First-principles data

crystal  space group  system  method  result
ordered Ba0.5Sr0.5C2  P-1, #2  -  PET-OMat-S (machine-learned potential)  G_VRH 10.72 GPa; polycrystalline Young's modulus (Hill) 29.55 GPa; maximum zone-centre vibrational frequency of the computational cell 1871 cm⁻¹; enthalpy of mixing ΔH_mix from the C2/c end members BaC2 and SrC2 2.627 meV per atom; Poisson's ratio (Hill) 0.378; longitudinal wave velocity of the polycrystalline aggregate 3.954 km s⁻¹
Hf2MoPt  P4/mmm  -  r2SCAN  formation enthalpy -0.67 eV/atom
TiNbMoZn intermetallic  P4mm, #99  -  HSE06  Θ_D (elastic) 290.5 K
La2Mg2Sb2N  I4/mmm, #139  -  r2SCAN+D3(BJ)  density of states N(E) averaged over approximately E_F ± 0.2 eV 0.329 states/eV per atom
Au3Al  R-3m  -  r2SCAN  a-axis length 3.075 angstrom; cell parameter along the c axis 25.30 angstrom; ρ_calc 14.86 g cm⁻³; ⟨d_NN⟩ 2.682 angstrom
yttrium indium bismuth carbide Y6InBiC2  Fm-3m, #225  -  HSE12  computed energy band gap 0.00 eV
Pd2AuAl intermetallic  P4/mmm, #123  -  r2SCAN  a-axis length 2.925 angstrom; cell parameter along the c axis 7.069 angstrom; ρ_calc 11.99 g cm⁻³; ⟨d_NN⟩ 2.649 angstrom
YCuIn5 intermetallic  P4/mmm, #123  -  HSEsol  atomic volume 22.4 A^3/atom
potassium sodium selenide KNaSe  F-43m, #216  -  HSE06  computed energy band gap 3.02 eV
ScV2N3  Immm  -  RPA@r2SCAN  formation enthalpy -1.35 eV/atom
Ag2Au intermetallic  I4/mmm, #139  with the lattice vectors of Pd2Au  HSE06  wavenumber of the lowest-lying optical phonon at the Brillouin zone centre (negative if imaginary) 94.97 cm⁻¹
MgCuAl  P-62m  -  HSE06  bulk modulus B 75 GPa